- C6H16I4N2Pb (P21/c): r2SCAN+rVV10 B/G 3.83, speed of sound (longitudinal) 2.37 km/s, transverse acoustic velocity 1.04 km/s, average elastic wave velocity vm 1.18 km/s, θD 143 K, κph,min 0.41 W/m·K
- Si2BP (I-42d): r2SCAN meta-GGA Si 3p PDOS per atom integrated over occupied states 2.4, Si 3p-band center vs. VBM (occupied states) -4.78 eV, B 2p PDOS per atom integrated over occupied states 3.0, B 2p-band center vs. VBM (occupied states) -3.49 eV, P 3p PDOS per atom integrated over occupied states 3.7, P 3p-band center vs. VBM (occupied states) -4.41 eV
- InZn4Pt5 (P4/mmm): r2SCAN meta-GGA colour parameter L* 78, color coordinate a* 1, CIE 1976 b* coordinate 9, CIELAB chroma C* 9
- Li8Sb2Po (Immm): r2SCAN meta-GGA Sb 5s PDOS per atom integrated over occupied states 1.6, Sb 5s-band center vs. VBM (occupied states) -8.57 eV, Sb 5p PDOS per atom integrated over occupied states 4.9, Sb 5p-band center vs. VBM (occupied states) -1.62 eV, Po 6p PDOS per atom integrated over occupied states 5.2, Po 6p-band center vs. VBM (occupied states) -2.74 eV
- Bi2PdMg8 (C2/m): r2SCAN meta-GGA PDOS(EF) of palladium 4d orbitals per eV per atom of Pd 0.057, PDOS(EF) of bismuth 6s orbitals per eV per atom of Bi 0.010, PDOS(EF) of bismuth 6p orbitals per eV per atom of Bi 0.31
- Pt3Zr2Si4 (Cmce): r2SCAN meta-GGA electric field gradient Vzz at Zr -7.73 ×10²¹ V/m², η of the EFG at Zr 0.61, magnitude of the Zr quadrupole coupling constant 32.9 MHz, highest zero-field quadrupole resonance frequency of the Zr nuclei 9.28 MHz
- MnTlNaCl4 (P2_1/m): r2SCAN+U+rVV10 electric field gradient Vzz at Na -0.53 ×10²¹ V/m², η of the EFG at Na 0.43, magnitude of the Na quadrupole coupling constant 1.34 MHz, highest zero-field quadrupole resonance frequency of the Na nuclei 0.690 MHz, electric field gradient Vzz at Tl -7.49 ×10²¹ V/m², η of the EFG at Tl 0.47
- aluminum orthoniobate (P2/c): r2SCAN shifted to the HSE06 gap absorption threshold for vertical transitions at α = 1 μm⁻¹ 4.92 eV, calculated absorption onset relative to the band gap 0.16 eV, absorption threshold for vertical transitions at α = 10 μm⁻¹ 5.16 eV, coefficient of direct absorption for 589 nm light 0.00 per μm, photovoltaic efficiency limit of a 0.5 μm film from direct optical transitions 0.0 %